Calculated properties

We ran transition-state theory on r²SCAN+rVV10 (no better than guessing on published processes) on the initial uptake of bis(ethylcyclopentadienyl)ruthenium after the inhibitor trimethoxy(propyl)silane (100 Pa; a layer with a one-molecule gap in each cell wherever it stays) on bare Ru(0001) vs. a-HfO2 (6.7 OH/nm²) (p_precursor = 10 Pa) (remark: this method missed its lab check on sticking probabilities; first steps on ideal surfaces, not a film's selectivity; one patch of a glass that a learned potential made; this approach missed its lab check on selectivity) and found that its log10 of the uptake rate ratio of Ru(0001) to HfO2 at 150 °C is 37.6.